Simulation summary

In on Hf's site near the interface of amorphous HfO2 on amorphous In3GaZn2O8 (5.7 Å into the amorphous HfO2 from interface 1, at a site bonded to 6 O) was studied in DFT-HSE06 (remark: one site in one model; one charge is only metastable; the glass itself may hold the carrier; this method missed its lab check; includes rebonding), where its vertical trap level ET − EV(a-In3GaZn2O8) for charge 0 → -1 equals 1.06 eV, its E_relax after vertical transition (0 → -1) equals 1.30 eV and its mass-weighted atomic displacement on charge capture or emission, ΔQ (0/-1) equals 3.9 amu^½ Å.